First-principles data

Crystal, Space group, Method, Result
LaIn2Ge, P4/mmm, r²SCAN, NN In–In separation 3.18 Å; minimum lanthanum–germanium bond distance d_min 3.18 Å
Y₇Ru₂Se₂, "Imm2, no. 44", r²SCAN, plasma frequency ω_p 1.33 eV; Fermi velocity v_F (rms) 1.85 ×10⁵ m/s; product of electrical resistivity ρ and carrier mean free path λ 56.6 ×10⁻¹⁶ Ω m²; smallest principal plasma frequency 1.04 eV; plasma frequency along the direction where it is highest 1.48 eV; ρλ product along the best axis 47.7 ×10⁻¹⁶ Ω m²
europium pyrosilicate, "Pnma, no. 62", r²SCAN, average Bader charge of Eu 2.20 e; average Bader charge of Si 3.31 e; average Bader charge of O -1.57 e
Na₃Pb₂NbS₆, "C2/m, no. 12", HSE, calculated band gap 1.14 eV
MgNiGe₂, "Cmcm, no. 63", r²SCAN, "bare intraband plasma frequency ħω_p 5.29 eV; minimum principal-axis bare plasma energy ħω_p,min 4.83 eV; lowest bulk plasmon energy 16.84 eV; localised surface plasmon Q factor (−ε_1/ε_2) for 633 nm light 0.15; percentage of solar radiation absorbed by an opaque slab 38 %; luminous transmittance of a 10 nm thick film 20 %"
Ca2Pt4Al3Sn, P-4m2, r²SCAN, ΔE_f -1.01 eV per atom
Mg3RhGa, Cmcm, r²SCAN, avg. Bader vol. (Mg) 7.0 Å³; avg. Bader vol. (Rh) 40.4 Å³; avg. Bader vol. (Ga) 28.2 Å³
Ag₅ZnAl₂, "Pbam, no. 55", r²SCAN, "bare intraband plasma frequency ħω_p 7.31 eV; minimum principal-axis bare plasma energy ħω_p,min 6.56 eV; lowest bulk plasmon energy 10.30 eV; localised surface plasmon Q factor (−ε_1/ε_2) for 633 nm light 0.61; percentage of solar radiation absorbed by an opaque slab 26 %; luminous transmittance of a 10 nm thick film 19 %"